## Mo(NH3)(CO)6* on the Mo/N-terminated β-Mo2N(001) surface
rev-vdW-DF2 results
net Bader charge of the adsorbate: -2.12 e
adsorption-induced work function change at a coverage of one adsorbate per 1.62 nm²: 0.25 eV
wavenumber of the stiffest harmonic adsorbate mode: 3454 cm-1

## SiMe3(NH2) adsorbed on α-cristobalite SiO2(101) with 4.9 single silanols per nm², coverage 0.61 per nm², intact
r2SCAN+rVV10 results
net Bader charge of the adsorbate: 0.10 e
ΔE_vac on adsorption: -0.38 eV

## EtSH adsorbed on amorphous Si3N4 with 4.3 NH2 and 4.3 NH per nm², coverage 0.86 per nm², intact
r2SCAN+rVV10 results
remark: one small patch, and a learned potential made the glass; the surface is metastable, as it has a lower form
net Bader charge of the adsorbate: -0.03 e
ΔE_vac on adsorption: 0.21 eV

## CCHC adsorbed on the Al-terminated Al3Ta(110) surface
rev-vdW-DF2 results
net Bader charge of the adsorbate: -3.17 e
adsorption-induced work function change at a coverage of one adsorbate per 1.4 nm²: 0.09 eV
wavenumber of the stiffest harmonic adsorbate mode: 2930 cm-1

## MoCl5 adsorbate on dimerized Si0.5Ge0.5(100), 2×1 reconstruction, every dimer atom carrying exactly one H, coverage 0.82 per nm², intact
r2SCAN+rVV10 results
remark: one random arrangement of the alloy; a bond of the surface opens
net Bader charge of the adsorbate: -0.73 e
ΔE_vac on adsorption: 0.66 eV
absolute Hirshfeld spin moment of the adsorbate: 1.08 μ_B

## IrF on B-precovered Ir(211) (16.4 B/nm²), 1.09 nm² cell
rev-vdW-DF2 results
net Bader charge of the adsorbate: -0.49 e
ΔΦ_ads: 0.21 eV
wavenumber of the stiffest harmonic adsorbate mode: 598 cm-1

## adsorbed N2O on bare Ti(0001), coverage 0.84 per nm², intact
r2SCAN+rVV10 results
remark: the slab's magnetism is unchecked; the slab's magnetism is probably much exaggerated; at best metastable, as a reacted form is lower in r2SCAN+rVV10; some Bader basins are ill defined
net Bader charge of the adsorbate: -2.13 e

## CH2N(C)CHC/δ-Ni2Si(100) (Ni-terminated, axes b < a < c)
rev-vdW-DF2 results
net Bader charge of the adsorbate: -1.51 e
adsorption-induced work function change at a coverage of one adsorbate per 1.05 nm²: -0.18 eV
wavenumber of the stiffest harmonic adsorbate mode: 3068 cm-1

## cyclic surface species [C(C(C)2)CHCHC(CH2)CHCH] on Ru(0001)
rev-vdW-DF2 results
net Bader charge of the adsorbate: -1.38 e
adsorption-induced work function change at a coverage of one adsorbate per 1.59 nm²: -0.61 eV
wavenumber of the stiffest harmonic adsorbate mode: 3078 cm-1

## SiClF2 adsorbed on Si-terminated CoSi2(111)
rev-vdW-DF2 results
net Bader charge of the adsorbate: -0.17 e
adsorption-induced work function change at a coverage of one adsorbate per 1.12 nm²: 0.60 eV
wavenumber of the stiffest harmonic adsorbate mode: 835 cm-1

## AlMe2Cl adsorbed on hydroxylated bixbyite Y2O3(111), with 3.1 bridging OH per nm², coverage 0.52 per nm², intact
r2SCAN+rVV10 results
net Bader charge of the adsorbate: -0.01 e
ΔE_vac on adsorption: 0.55 eV

## Si2Cl6 on fluorinated m-ZrO2(-111), surface F density 18.0 × 10¹⁴ cm⁻², coverage 0.75 per nm², intact
r2SCAN+rVV10 results
remark: the surface is metastable, as it has a lower form
net Bader charge of the adsorbate: 0.04 e
ΔE_vac on adsorption: -0.17 eV

## CH3C adsorbed on the N/Ti-terminated TiN(100) surface
rev-vdW-DF2 results
net Bader charge of the adsorbate: -0.24 e
adsorption-induced work function change at a coverage of one adsorbate per 1.07 nm²: 0.08 eV
wavenumber of the stiffest harmonic adsorbate mode: 2996 cm-1

## HfCl4 adsorbed on 4H-SiC(0001) with monolayer H termination of the top Si atoms, coverage 1.02 per nm², intact
r2SCAN+rVV10 results
net Bader charge of the adsorbate: -0.01 e
ΔE_vac on adsorption: 0.04 eV

## CH2COH adsorbed on Rh(111)
rev-vdW-DF2 results
net Bader charge of the adsorbate: -0.12 e
adsorption-induced work function change at a coverage of one adsorbate per 1.01 nm²: -0.16 eV
wavenumber of the stiffest harmonic adsorbate mode: 3381 cm-1

## hexafluorobutadiene adsorbed on fluorinated wurtzite ZnO(10-10), with 11.9 F per nm², coverage 0.75 per nm², intact
r2SCAN+rVV10 results
remark: the surface is metastable, as it has a lower form; a bond of the surface opens
net Bader charge of the adsorbate: -0.04 e
ΔE_vac on adsorption: -0.03 eV

## Rh(CH3CH(CH2)CH3)F3 adsorbed on RhAl(110) terminated by both Al and Rh atoms
rev-vdW-DF2 results
net Bader charge of the adsorbate: -1.93 e
adsorption-induced work function change at a coverage of one adsorbate per 1.01 nm²: -0.17 eV
wavenumber of the stiffest harmonic adsorbate mode: 3052 cm-1

## CH3C(CH2)CH2 adsorbed on Al-terminated RuAl(100) precovered with 1.9 tmm per nm², 1.07 nm² cell, tmm: trimethylenemethane
rev-vdW-DF2 results
net Bader charge of the adsorbate: -0.84 e
ΔΦ_ads: -0.17 eV
wavenumber of the stiffest harmonic adsorbate mode: 3092 cm-1

## CH2F2 adsorbed on bare α-Al2O3(0001), coverage 0.73 per nm², intact
r2SCAN+rVV10 results
net Bader charge of the adsorbate: -0.02 e
ΔE_vac on adsorption: -0.11 eV

## SiMe3(NMe2) adsorbed on bare AlN(10-10), coverage 1.08 per nm², intact
r2SCAN+rVV10 results
remark: at best metastable, as a reacted form is lower in r2SCAN+rVV10
net Bader charge of the adsorbate: -0.10 e
ΔE_vac on adsorption: -1.01 eV

## H2O on unpassivated C54-TiSi2(001), coverage 0.64 per nm², intact
r2SCAN+rVV10 results
remark: the thin slab distorts; the surface is metastable, as it has a lower form
net Bader charge of the adsorbate: 0.00 e
change in work function on adsorption (ΔΦ): -0.30 eV

## SO2 adsorbed on hydroxylated monoclinic HfO2(-111), with 2.3 terminal OH and 2.3 bridging OH per nm², coverage 0.76 per nm², intact
r2SCAN+rVV10 results
net Bader charge of the adsorbate: -0.14 e
ΔE_vac on adsorption: 0.23 eV

## benzaldehyde adsorbed on Si(100)-(2×1), with one Cl on each dimer atom, coverage 0.85 per nm², intact
r2SCAN+rVV10 results
remark: at best metastable, as a reacted form is lower in r2SCAN+rVV10
net Bader charge of the adsorbate: 0.02 e
ΔE_vac on adsorption: -0.17 eV

## SiH2 adsorbed on CsCl-type RuSi(110) with Ru/Si termination
rev-vdW-DF2 results
net Bader charge of the adsorbate: 0.26 e
adsorption-induced work function change at a coverage of one adsorbate per 0.97 nm²: 0.08 eV
wavenumber of the stiffest harmonic adsorbate mode: 2085 cm-1

## Ti(cyclo[CCHCHCHCH]) adsorbed on Al-terminated Al3Ti(110)
rev-vdW-DF2 results
net Bader charge of the adsorbate: -0.28 e
adsorption-induced work function change at a coverage of one adsorbate per 1.4 nm²: -0.12 eV
wavenumber of the stiffest harmonic adsorbate mode: 3133 cm-1

## CH2OH on Mo(110) with 2.7 preadsorbed CH2CHCH2 per nm², 1.12 nm² cell
rev-vdW-DF2 results
net Bader charge of the adsorbate: -0.55 e
ΔΦ_ads: -0.18 eV
wavenumber of the stiffest harmonic adsorbate mode: 3527 cm-1

## SiIOCH3 adsorbed on the Si-terminated TaSi2(10-12) surface
rev-vdW-DF2 results
remark: a pose with a barely broken bond is lower; some starts fell apart, so it may be short-lived
net Bader charge of the adsorbate: -0.70 e
adsorption-induced work function change at a coverage of one adsorbate per 1.53 nm²: -0.27 eV
wavenumber of the stiffest harmonic adsorbate mode: 3054 cm-1

## adsorbed COH on Ni–Si-terminated NiSi(010) (lattice constants ordered b < a < c)
rev-vdW-DF2 results
net Bader charge of the adsorbate: -1.32 e
adsorption-induced work function change at a coverage of one adsorbate per 1.16 nm²: -0.20 eV
wavenumber of the stiffest harmonic adsorbate mode: 3550 cm-1

## CH3C(CH3)N on W(110)
rev-vdW-DF2 results
net Bader charge of the adsorbate: -1.07 e
adsorption-induced work function change at a coverage of one adsorbate per 1.14 nm²: -0.49 eV
wavenumber of the stiffest harmonic adsorbate mode: 3025 cm-1

## SiH3(NMe2) adsorbed on Ge(100)-(2×1), with one Cl on each dimer atom, coverage 0.78 per nm², intact
r2SCAN+rVV10 results
remark: at best metastable, as a reacted form is lower in r2SCAN+rVV10
net Bader charge of the adsorbate: 0.06 e
ΔE_vac on adsorption: -0.20 eV

## atomic Cl adsorbed on bare hexagonal La2O3(0001), coverage 0.83 per nm²
r2SCAN+rVV10 results
net Bader charge of the adsorbate: -0.78 e
ΔE_vac on adsorption: 0.52 eV
absolute Hirshfeld spin moment of the adsorbate: 0.03 μ_B

## Ta((CH3)3CN)(N(CH3)2)3(NH3) adsorbed on N-terminated ε-TaN(10-11)
rev-vdW-DF2 results
net Bader charge of the adsorbate: -0.15 e
adsorption-induced work function change at a coverage of one adsorbate per 1.96 nm²: -0.96 eV
wavenumber of the stiffest harmonic adsorbate mode: 3447 cm-1